Computed values

r2SCAN gives an In atom (neighbours O at 2.12, 2.15, 2.16 and 2.25 Å; H at 1.86 Å; nearest metal Zn at 2.97 Å; 1.86 Å from the defect) at an O vacancy holding one H (charge +1; as H on metal; the missing O was bonded to 2 In and 1 Zn; nearest metals In at 2.0 Å, In at 2.1 Å, Zn at 2.2 Å, Zn at 3.1 Å and Ga at 3.2 Å) in a-InGaZnO₄ at a low density of 5.24 g/cm³ (remark: not checked against measurements; a learned potential made the glass; without the cell's charged background, about 0.2 eV higher per unit of positive charge; with the core hole its sign may differ) an initial-state ΔBE(In 1s) vs. the In mean in the defect-free film of 0.64 eV and an initial-state indium 1s core-electron binding energy minus that of the same atom without the defect of 0.48 eV.